DFT results

Pb2SnSSe2 in P3m1, #156, (11-20) facet, 6.5-Å-thick slab
functional: DFT-LDA
remark: doubtful: it includes the strain energy of another functional's geometry
surface energy: 0.5 J/m2

orthorhombic platinum monogermanide, (001) facet, 12.3-Å-thick slab
functional: DFT-LDA
remark: doubtful: it includes the strain energy of another functional's geometry
surface energy: 1.5 J/m2

InGaP2 in P3m1, (11-20) surface, 6.1 Å film
functional: DFT (PBE)
surface energy: 0.6 J/m2

Ga5P2As2Sb in Cm, #8, (010) facet, 4.0-Å-thick slab
functional: PET-MAD-S 1.6 (machine-learned potential)
surface energy: 0.6 J/m2

Y2Sc2InN5 in C2/m, (100) surface, 9.5 Å film
functional: DFT (PBEsol)
surface energy: 3.1 J/m2

wurtzite magnesium oxide, (11-20) facet, 9.9-Å-thick slab
functional: r2SCAN+rVV10
remark: doubtful: it includes the strain energy of another functional's geometry
surface energy: 1.7 J/m2
measured: MgO (Fm-3m): surface energy 1.2 J/m² (298 K)

zinc-blende copper(I) chloride in F-43m, #216, (110) facet, 7.5-Å-thick slab
functional: r2SCAN meta-GGA
surface energy: 0.1 J/m2

Li2PdAl intermetallic in F-43m, #216, (110) facet, 8.6-Å-thick slab
functional: PET-OMat-S (machine-learned potential)
surface energy: 0.9 J/m2

MgCd2SeTe2 in P3m1, (11-20) surface, 4.5 Å film
functional: WC
remark: doubtful: it includes the strain energy of another functional's geometry
surface energy: 0.3 J/m2

cobalt palladium arsenide (CoPdAs) in Pnma, #62, (010) facet, 3.7-Å-thick slab
functional: PET-OMat-S (machine-learned potential)
surface energy: 1.3 J/m2

tantalum niobium phosphide (TaNbP2) in Pc, #7, (010) facet, 14.1-Å-thick slab
functional: DFT (PBE)
remark: doubtful: it includes the strain energy of another functional's geometry
surface energy: 2.3 J/m2

Au4Cu intermetallic in C2/m, #12, (001) facet, 5.8-Å-thick slab
functional: DFT (PBEsol)
remark: doubtful: it includes the strain energy of another functional's geometry
surface energy: 1.1 J/m2
measured: Cu0.2Au0.8 (alloy): mean surface energy 1.14 J/m² (1123 K)

LaAu2Sn intermetallic in Fm-3m, #225, (110) facet, 5.1-Å-thick slab
functional: MACE-MPA-0 (machine-learned potential)
surface energy: 0.7 J/m2

w-boron nitride in P63mc, #186, (10-10) facet, 4.4-Å-thick slab
functional: PET-OMat-S (machine-learned potential)
surface energy: -0.4 J/m2

pyrite-type platinum diantimonide, (001) facet, 9.8-Å-thick slab
functional: DFT (PBE)
surface energy: 0.7 J/m2

wurtzite zinc selenide in P63mc, #186, (10-10) facet, 6.9-Å-thick slab
functional: rev-vdW-DF2
remark: doubtful: it includes the strain energy of another functional's geometry
surface energy: 0.4 J/m2
measured: ZnSe (F-43m): surface energy 0.6 J/m² ((110) face, fracture energy, fracture experiments)